BaIn4Se7 (space group Pmn21) (temperature: 300) was studied in r2SCAN, where its r2SCAN-BTE phonon thermal conductivity at 300 K, maximised over all directions equals 0.48 W/mK, its isotopically pure average lattice thermal conductivity at 300 K (r2SCAN, BTE) equals 0.40 W/mK, its four-phonon scattering fraction for heat-carrying modes at 300 K from the Boltzmann transport equation with r2SCAN equals 25.3 %, its Λ50 at 300 K (phonon BTE, r2SCAN) equals 7.7 nm, its lattice thermal conductivity along the a axis at 300 K from the Boltzmann transport equation with r2SCAN equals 0.32 W/mK and its lattice thermal conductivity along the b axis at 300 K (BTE, r2SCAN) equals 0.48 W/mK.
Within HSE06 with spin-orbit coupling where it matters, averaged at 300 K, over all directions, Be2(NH3)B4N4F4 (space group R3) is found to have an average effective mass of holes with the HSE06 hybrid functional of 0.96 mₑ.
ordered Zn2Ge0.5Si0.5S2 (space group R3m) was studied in r2SCAN, where its bulk elastic modulus equals 77 GPa.
Within HSE06, SiC (space group R-3m) is found to have a p-type Fermi surface complexity factor calculated with the HSE06 hybrid functional of 1.6, a smallest principal hole effective mass (HSE06) of 0.71 mₑ, a min[E_VB1(k) − E_VB2(k)] for the top two valence bands near the VBM (HSE06) of 0.02 eV, an assured HSE06 complexity factor for holes of 1.6 and an assured HSE06 hole DOS effective mass of 1.45 mₑ.
RbBiO3 (space group Pm-3m) was studied in G0W0@r2SCAN, where its quasiparticle band narrowing at the Fermi energy (G₀W₀ on top of r²SCAN) equals -1 %, its G0W0 occupied bandwidth (r2SCAN starting point) equals 11.86 eV and its G0W0 quasiparticle weight at the Fermi level (r2SCAN starting point) equals 0.53.
Within r2SCAN, In3O4 (space group Fd-3m) is found to have a width of the transparency window above the lowest plasmon of 0.00 eV, a hyperbolic window width ΔE of 0.00 eV, a CIELAB chroma of 42, a lightness index L* of 36, a color coordinate a* of 32 and a CIELAB yellow-blue coordinate b* of 27.
The (100) surface of rock-salt ZrN (space group Fm-3m) was studied in r2SCAN, where its E_vac − EF equals 2.1 eV. Measurements on ZrN (Fm-3m) find a work function of 3.9 eV.
Cu2MgCr4S8 (space group R-3m) was studied in HSE06, where its theoretical band gap Eg equals 1.0 eV.